Calculated properties

Q: What does r²SCAN give for N trapped at a vacancy of Si in orthorhombic titanium disilicide (TiSi2) in Cmcm, orthorhombic (the lowest of the inequivalent Si sites, N next to 3 Si and 2 Ti)?
A: The partial charge on nitrogen from Bader analysis is -2.31 e and the Bader atomic volume of nitrogen is 11.8 Å^3.

Q: What does r2SCAN on r2SCAN+rVV10 geometries give for an N atom (in C6H18N3Zr; bonded to 2 C and Zr; accepting an H bond from O; one of 3 alike) of the adsorbed product of the step O-H* + Zr(NMe2)4 → O-Zr(NMe2)3* + HNMe2 on hydroxylated hexagonal La2O3(0001) surface at a coverage of 10.0 OH nm⁻² (coverage 0.83 per nm²) (remark: one of several forms of this termination; the surface is metastable, as it has a lower form; the product may have lower forms)?
A: The atoms-in-molecules (AIM) charge on N in the ground state is -1.30 e and the spread of initial-state N 1s binding-energy shifts over like sites (maximum minus minimum) is 0.25 eV.

Task: estimate the r2SCAN on r2SCAN+rVV10 geometries result for an N atom (bonded to 2 C and Si, and to Ti of the surface) of intact adsorbed SiMe3(NMe2) on bare anatase TiO2(101) (coverage 0.86 per nm²).
Answer: atoms-in-molecules (AIM) charge on N in the ground state -1.47 e, q_Bader(N) with the core hole (hole charge included) -1.30 e and extra electrons in the adsorbate's Bader volumes with the core hole relative to the ground state (overestimate of charge transfer) 0.17

Q: What does r2SCAN on r2SCAN+rVV10 geometries give for an N atom (bonded to 2 H and N, and to Si of the surface; donating 2 H bonds to N) of intact adsorbed N2H4 on adsorbate-free β-Si3N4(0001) (coverage 0.67 per nm²) (remark: the surface is metastable, as it has a lower form)?
A: The atoms-in-molecules (AIM) charge on N in the ground state is -1.15 e, the q_Bader(N) with the core hole (hole charge included) is -1.14 e and the extra electrons in the adsorbate's Bader volumes with the core hole relative to the ground state (overestimate of charge transfer) is 0.26.

Task: estimate the r²SCAN result for an Y_Al-N_i pair in wurtzite aluminium nitride (charge -1).
Answer: Bader charge on a single N atom at 1.1 Å from the defect centre -1.50 e, Bader charge on a single N atom at 1.5 Å from the defect centre -1.50 e, Bader charge on a single Al atom at 2.4 Å from the defect centre 2.42 e, Bader charge on a single Al atom at 2.5 Å from the defect centre 2.39 e, N Bader charge averaged over 2 atoms located 2.5 Å from the center of the defect -2.29 e and Bader charge on a single Al atom at 3.0 Å from the defect centre 2.39 e